Calculated properties

At the DFT-PBEsol level, monoclinic ordered AgGaS₀.₅Se₁.₅ (No. 5) (biaxially strained by +0.8% in the (001) plane) shows a frequency of the lowest Γ-point optical mode (negative values denote imaginary frequencies) of 25.53 cm⁻¹.
At the hybrid DFT (HSE06) level, orthorhombic LaAg (No. 63) shows a frequency of the lowest Γ-point optical mode (negative values denote imaginary frequencies) of 58.80 cm⁻¹.